Calculated properties

PET-OMat-S (machine-learned potential) gives tetragonal SnGeC14 (#111) a heat of formation of 0.99 eV/atom.
PBE gives orthorhombic Hf2VTaSi4 (#47) a computed electronic band gap of 0.00 eV.
PET-MAD-S 1.6 (machine-learned potential) gives Nb7Co6 mu phase (+2% biaxial strain in the (0001) plane) an atomic volume of 14.6 Å³/atom.
PBEsol gives monoclinic W3MoTe8 (#6) (at 2 GPa) a density of states within about 0.4 eV of the Fermi energy of 0.315 states/eV per atom.
HSE06 gives a freestanding sheet of MoSeTe a computed electronic band gap of 1.91 eV.
PBE gives rhombohedral Ta6Cr7 (#166) a computed electronic band gap of 0.00 eV.
PET-OMAD-S (machine-learned potential) gives MgHg2Te3 (I-4m2) (-1.6% uniaxial strain along [110]) an atomic volume of 34.1 Å³/atom.
HSE06@PBE gives a freestanding sheet of InGaS2 (on the lattice of InGaSe2) (remark: doubtful) an ionization energy of 6.56 eV.
PBEsol predicts that rhombohedral Zr2Nb3C2N3 (#160) (-1% biaxial strain in the (11-20) plane) has a density of states within about 0.2 eV of the Fermi energy of 0.330 states/eV per atom, an energy relative to the unstrained structure of 4.346 meV per atom and a mean in-plane normal stress in the tension-positive convention of -6.104 GPa.
HSE06 gives a freestanding sheet of BiVBr6 (+3% uniaxial strain along a shortest lattice vector, other dimensions held) an electron affinity χ of 5.15 eV.
PBE gives monoclinic Sr5Mo5Si6 (#8) a computed electronic band gap of 0.00 eV.
HSE06@PBE gives trigonal HfSiC2 (#156) a computed electronic band gap of 1.87 eV.
PBEsol gives Cr2AlB2 MAB phase (+1% biaxial strain in the (100) plane) a distance from chromium to the furthest atom in its first coordination sphere of 2.181 Å and a lattice strain Δd/d_0 of the (100) planes of -0.424 %.
HSE06 predicts that orthorhombic HfTi3O8 (#65) has a computed lowest direct band-gap energy E_dir of 3.584 eV.
PBE predicts that orthorhombic CdZnO2 (#26) (+2% uniaxial strain along [001]) has a distance from oxygen to the furthest atom in its first coordination sphere of 2.247 Å and an average transverse strain of -0.693 %.
PBEsol predicts that monoclinic Ge3Si5C4 (#6) (at 15 GPa) has a computed electronic band gap of 0.00 eV.
r²SCAN+rVV10 gives orthorhombic Ru3Ag (#71) a density of states within about 0.2 eV of the Fermi energy of 1.183 states/eV per atom and a mean Fermi speed of 2.870 10⁵ m/s.
PBE gives rhombohedral Li2TaNbS6 (#146) (+2% biaxial strain in the (0001) plane) a directionally averaged hole effective mass (harmonic mean) of 0.813 m₀, an energy relative to the unstrained structure of 4.237 meV per atom and a mean in-plane normal stress in the tension-positive convention of 1.793 GPa.
rigid-ion Morse (force field) gives orthorhombic BaSrZr2O6 (#25) (remark: doubtful: the cell's symmetry or starting geometry may have kept it from a lower structure) an atomic volume of 14.6 Å³/atom.
Measurements on unstrained MnBi (NiAs type, P63/mmc) find an ordered moment of 3.8 μB (powder, for Mn, 293 K, magnetic form factor extrapolated to zero scattering vector, neutron diffraction). PBEsol gives hexagonal MnBi (manganese bismuth) (#194) (+1.2% biaxial strain in the (0001) plane) a density of states within about 0.2 eV of the Fermi energy of 0.490 states/eV per atom, a mean Fermi speed of 5.446 10⁵ m/s, a spin polarization ratio near the Fermi energy of 8.78 %, a largest atomic spin magnetic moment of 3.287 μ_B and a mean in-plane normal stress in the tension-positive convention of 1.413 GPa.
PBE+D3(BJ) gives orthorhombic TaW2MoS8 (#25) a heat of formation of -1.03 eV/atom.
r²SCAN predicts that orthorhombic Sr2VAlO5 (#46) has a net spin moment of 0.00 μB/atom.
PBE predicts that orthorhombic NbW (#65) (at 9 GPa) (remark: without LO-TO splitting) has a highest phonon wavenumber at q = 0 (without LO–TO splitting) of 244 cm-1.
revPBE gives a sheet of WV2S6 (on the lattice of WMo2S6) a net spin moment of 0.03 μB/atom.